Crystal & Space group & Case & Theory & Remark & Result \\
\hline
epsilon-dititanium nitride & P4$_{2}$/mnm, No. 136 & neutral titanium-site vacancy, in the titanium-rich limit, using a cell of 24 atoms & PBE & - & energy of formation 3.70 eV \\
MgGaAl$_{14}$ & R$\bar{3}$m, No. 166 & - & LDA & - & cell volume per atom 16.4 Å3/atom \\
VSSe & P3m1, No. 156 & - & PBEsol & doubtful: it includes the strain energy of another functional's geometry & ΔH$_{f}$ -0.84 eV per atom \\
BaFe$_{2}$Se$_{3}$ & Cmcm, No. 63 & neutral barium-site vacancy, calculated in a cell of 24 atoms & PBEsol & - & N(E) within ~0.4 eV of E$_{F}$ 0.694 states/eV per atom \\
Na$_{2}$MgMn$_{3}$O$_{8}$ & R$\bar{3}$m, No. 166 & - & r2SCAN & - & net spin moment 0.64 μ_B/atom \\
PdPtHgTe$_{3}$ & C2/m, No. 12 & - & PET-OMat-S (machine-learned potential) & - & ΔH$_{f}$ -0.35 eV per atom \\
Sr2GaAl2Ge & Pmm2 & neutral Al vacancy (next to 2 Ga and 1 Ge), 24-atom cell, from the pure elements & PBEsol & - & energy of formation 1.47 eV \\
YScInN3 & Imm2 & (010) surface, 4.7 Å film & r2SCAN & - & average nearest-neighbor distance 2.253 Å; extent of the slab's atomic coordinates along the surface normal 2.590 Å; closest atom–atom distance 2.159 Å \\
Si$_{3}$Ge$_{3}$N$_{8}$ & Pm, No. 6 & - & PBEsol & - & theoretical band gap 3.27 eV \\
24R-carborundum & - & boron replacing carbon (site 5 of 8), doped with 12.5% boron & WC & - & theoretical ε(lowest unoccupied) − ε(highest occupied) 0.000 eV \\
PdTaNbS$_{6}$ & Cm, No. 8 & - & SevenNet-l3i5 (machine-learned potential) & doubtful: it includes the strain energy of another functional's geometry & ΔH$_{f}$ -0.81 eV per atom \\
WMo$_{2}$ & Fmmm, No. 69 & (001) surface plane, t$_{film}$ = 13.3 Å & PBE & doubtful: it includes the strain energy of another functional's geometry & surface energy γ 2.96 J/m² \\